Computed values

Tl₃AgF₆ in C2/m
functional: DFT-r2SCAN
Tl 6s electron count per atom (filled states): 1.5
VBM-referenced center of mass of the occupied Tl 6s partial DOS: -3.52 eV
Tl 6p electron count per atom (filled states): 0.5
VBM-referenced center of mass of the occupied Tl 6p partial DOS: -4.25 eV
Ag 4d electron count per atom (filled states): 9.9
VBM-referenced center of mass of the occupied Ag 4d partial DOS: -0.96 eV

CuInF₆ in C2/m
functional: r2SCAN+rVV10
F 2p electron count per atom (filled states): 5.6
VBM-referenced center of mass of the occupied F 2p partial DOS: -1.83 eV

Ba₃Mo₂O₆N₂ in R3̄m
functional: DFT-r2SCAN
Ba 5p electron count per atom (filled states): 5.9
VBM-referenced center of mass of the occupied Ba 5p partial DOS: -11.06 eV
Mo 4d electron count per atom (filled states): 3.7
VBM-referenced center of mass of the occupied Mo 4d partial DOS: -3.73 eV
O 2p electron count per atom (filled states): 5.0
VBM-referenced center of mass of the occupied O 2p partial DOS: -2.72 eV

Rb₂Cr₂TiSe₆ in C2/m
functional: r2SCAN+rVV10
Se 4p electron count per atom (filled states): 4.8
VBM-referenced center of mass of the occupied Se 4p partial DOS: -2.74 eV

Na₂LaNdSe₄ in P2/m
functional: r2SCAN+rVV10
La 5d electron count per atom (filled states): 1.8
La 4f electron count per atom (filled states): 0.2
VBM-referenced center of mass of the occupied La 4f partial DOS: -0.80 eV
Nd 5d electron count per atom (filled states): 1.8
Se 4p electron count per atom (filled states): 4.9
VBM-referenced center of mass of the occupied Se 4p partial DOS: -1.33 eV

Sr₃Pt₈Ag in R3m
functional: DFT-r2SCAN
Pt 5d electron count per atom (filled states): 9.1
occupied Pt 5d band centre relative to EF: -3.09 eV
Ag 4d electron count per atom (filled states): 9.9
occupied Ag 4d band centre relative to EF: -4.27 eV

ZrRhPtIn in I4̄m2
functional: DFT-r2SCAN
Zr 4d electron count per atom (filled states): 2.9
occupied Zr 4d band centre relative to EF: -3.23 eV
Rh 4d electron count per atom (filled states): 8.4
occupied Rh 4d band centre relative to EF: -2.83 eV
Pt 5d electron count per atom (filled states): 8.9
occupied Pt 5d band centre relative to EF: -4.14 eV

Ba₄In₃Sn in Pmm2
functional: DFT-r2SCAN
Sn 5s electron count per atom (filled states): 1.6
occupied Sn 5s band centre relative to EF: -6.75 eV
Sn 5p electron count per atom (filled states): 3.7
occupied Sn 5p band centre relative to EF: -1.36 eV

ScMn4Pd15 in P4/mmm
functional: DFT-r2SCAN
Sc 3d electron count per atom (filled states): 1.7
occupied Sc 3d band centre relative to EF: -2.67 eV
Mn 3d electron count per atom (filled states): 5.4
occupied Mn 3d band centre relative to EF: -2.97 eV
Pd 4d electron count per atom (filled states): 9.4
occupied Pd 4d band centre relative to EF: -2.70 eV

Hf₆NiSb₂ in P6̄2m
functional: DFT-r2SCAN
Hf 5d electron count per atom (filled states): 3.2
occupied Hf 5d band centre relative to EF: -1.98 eV
Ni 3d electron count per atom (filled states): 8.7
occupied Ni 3d band centre relative to EF: -2.72 eV
Sb 5s electron count per atom (filled states): 1.4
occupied Sb 5s band centre relative to EF: -10.61 eV

Zr₂Te₃ in C2/m
functional: r2SCAN+rVV10
Zr 4d electron count per atom (filled states): 3.1
occupied Zr 4d band centre relative to EF: -2.73 eV
Te 5s electron count per atom (filled states): 1.7
occupied Te 5s band centre relative to EF: -11.86 eV
Te 5p electron count per atom (filled states): 4.4
occupied Te 5p band centre relative to EF: -3.55 eV

Hf₃Pd₂Ga₄ in C2/m
functional: DFT-r2SCAN
Hf 5d electron count per atom (filled states): 3.0
occupied Hf 5d band centre relative to EF: -2.50 eV
Pd 4d electron count per atom (filled states): 9.1
occupied Pd 4d band centre relative to EF: -3.97 eV
Ga 4s electron count per atom (filled states): 1.0
occupied Ga 4s band centre relative to EF: -7.20 eV

C4H5NO3 in P212121
functional: r2SCAN+rVV10
C 2p electron count per atom (filled states): 2.5
VBM-referenced center of mass of the occupied C 2p partial DOS: -4.91 eV
H 1s electron count per atom (filled states): 0.6
VBM-referenced center of mass of the occupied H 1s partial DOS: -5.17 eV
O 2p electron count per atom (filled states): 4.6
VBM-referenced center of mass of the occupied O 2p partial DOS: -3.28 eV

C12H10N4O6 in C2/c
functional: r2SCAN+rVV10
N 2p electron count per atom (filled states): 2.1
VBM-referenced center of mass of the occupied N 2p partial DOS: -7.52 eV

Y₄N₂Te₂Se in C2/m
functional: DFT-r2SCAN
Y 4d electron count per atom (filled states): 1.6
VBM-referenced center of mass of the occupied Y 4d partial DOS: -2.52 eV
N 2p electron count per atom (filled states): 4.1
VBM-referenced center of mass of the occupied N 2p partial DOS: -2.04 eV
Te 5s electron count per atom (filled states): 1.7
VBM-referenced center of mass of the occupied Te 5s partial DOS: -10.49 eV

(NH₄)₂HPO₃·H₂O in P2₁/c
functional: r2SCAN+rVV10
O 2p electron count per atom (filled states): 5.0
VBM-referenced center of mass of the occupied O 2p partial DOS: -2.17 eV

Cs₂CuI₃ in C2/c
functional: r2SCAN+rVV10
Cs 5p electron count per atom (filled states): 6.0
VBM-referenced center of mass of the occupied Cs 5p partial DOS: -8.32 eV
Cu 3d electron count per atom (filled states): 9.9
VBM-referenced center of mass of the occupied Cu 3d partial DOS: -0.97 eV
I 5p electron count per atom (filled states): 5.6
VBM-referenced center of mass of the occupied I 5p partial DOS: -2.21 eV

Ti₄Pd₂Pt₃ in C2/m
functional: DFT-r2SCAN
Ti 3d electron count per atom (filled states): 2.8
occupied Ti 3d band centre relative to EF: -2.18 eV
Pd 4d electron count per atom (filled states): 9.2
occupied Pd 4d band centre relative to EF: -3.75 eV
Pt 5d electron count per atom (filled states): 8.9
occupied Pt 5d band centre relative to EF: -3.97 eV

YMgNi2Ga2 in P-3m1
functional: DFT-r2SCAN
Ga 4p electron count per atom (filled states): 2.8
occupied Ga 4p band centre relative to EF: -2.71 eV

ScMgNi in Cmcm
functional: DFT-r2SCAN
Sc 3d electron count per atom (filled states): 2.0
occupied Sc 3d band centre relative to EF: -1.94 eV
Ni 3d electron count per atom (filled states): 8.9
occupied Ni 3d band centre relative to EF: -2.04 eV

Ba₂SrSnO in Imma
functional: r2SCAN+rVV10
Ba 5p electron count per atom (filled states): 5.9
occupied Ba 5p band centre relative to EF: -14.01 eV
Sn 5s electron count per atom (filled states): 1.7
occupied Sn 5s band centre relative to EF: -6.59 eV
Sn 5p electron count per atom (filled states): 4.3
occupied Sn 5p band centre relative to EF: -1.24 eV

Ag2Ga3Al4 in C2/m
functional: DFT-r2SCAN
Ag 4d electron count per atom (filled states): 9.7
occupied Ag 4d band centre relative to EF: -5.78 eV
Ga 4s electron count per atom (filled states): 1.2
occupied Ga 4s band centre relative to EF: -5.77 eV
Ga 4p electron count per atom (filled states): 2.1
occupied Ga 4p band centre relative to EF: -4.36 eV

V2Ru5P in Pbam
functional: DFT-r2SCAN
V 3d electron count per atom (filled states): 3.7
occupied V 3d band centre relative to EF: -2.77 eV
Ru 4d electron count per atom (filled states): 7.3
occupied Ru 4d band centre relative to EF: -3.16 eV
P 3p electron count per atom (filled states): 3.4
occupied P 3p band centre relative to EF: -5.80 eV

W₉CoAl₃C₃ in P6₃/mmc
functional: DFT-r2SCAN
C 2p electron count per atom (filled states): 3.3
occupied C 2p band centre relative to EF: -5.86 eV

CaPtZnGe₂ in I4̄m2
functional: DFT-r2SCAN
Ge 4p electron count per atom (filled states): 3.5
occupied Ge 4p band centre relative to EF: -3.45 eV

Sc₂ZnSn in P4/mmm
functional: DFT-r2SCAN
Sn 5p electron count per atom (filled states): 3.5
occupied Sn 5p band centre relative to EF: -2.86 eV

ZrTi₂Al in Amm2
functional: DFT-r2SCAN
Zr 4d electron count per atom (filled states): 3.3
occupied Zr 4d band centre relative to EF: -1.58 eV
Ti 3d electron count per atom (filled states): 2.9
occupied Ti 3d band centre relative to EF: -1.14 eV
Al 3p electron count per atom (filled states): 2.5
occupied Al 3p band centre relative to EF: -2.30 eV

La3MnAl3Sn2 in P-62m
functional: DFT-r2SCAN
La 5d electron count per atom (filled states): 2.3
occupied La 5d band centre relative to EF: -2.09 eV
La 4f electron count per atom (filled states): 0.2
occupied La 4f band centre relative to EF: -1.49 eV
Mn 3d electron count per atom (filled states): 5.5
occupied Mn 3d band centre relative to EF: -3.12 eV

Cs₂NpV₃F₁₂ in C2/m
functional: r2SCAN+U
V 3d electron count per atom (filled states): 3.2
occupied V 3d band centre relative to EF: -1.90 eV
F 2p electron count per atom (filled states): 5.6
occupied F 2p band centre relative to EF: -6.43 eV

Sc₂InIrO₈ in Cmmm
functional: DFT-r2SCAN
Ir 5d electron count per atom (filled states): 5.8
occupied Ir 5d band centre relative to EF: -5.71 eV
O 2p electron count per atom (filled states): 4.8
occupied O 2p band centre relative to EF: -2.83 eV

Pd₁₅Cu₄Au in P4/mmm
functional: DFT-r2SCAN
Pd 4d electron count per atom (filled states): 9.3
occupied Pd 4d band centre relative to EF: -2.59 eV
Cu 3d electron count per atom (filled states): 9.8
occupied Cu 3d band centre relative to EF: -2.02 eV
Au 5d electron count per atom (filled states): 9.7
occupied Au 5d band centre relative to EF: -4.11 eV

Ba₂AgTe in Cmcm
functional: r2SCAN+rVV10
Ba 5p electron count per atom (filled states): 6.0
occupied Ba 5p band centre relative to EF: -14.65 eV
Ag 4d electron count per atom (filled states): 9.9
occupied Ag 4d band centre relative to EF: -4.96 eV
Te 5s electron count per atom (filled states): 1.9
occupied Te 5s band centre relative to EF: -11.54 eV